Al2O3 on In0.5Ga0.5As(001) with cation termination, Ga atom (bonded to 2 O at 1.85 to 1.88 Å and 2 As at 2.43 to 2.44 Å; 1.9 Å from the defect's centre; 1.0 Å into the In0.5Ga0.5As from the interface) at an O vacancy (charge 0; at the interface) in a stack
functional: HSE06
remark: one small model of the interface; the alloy is an ordered stand-in; includes a wider rearrangement of the stack; its carriers may lie in a trap of the stack's own; atoms move off their sites
intrinsic-atomic-orbital (IAO) charge of Ga (ground state): 0.60 e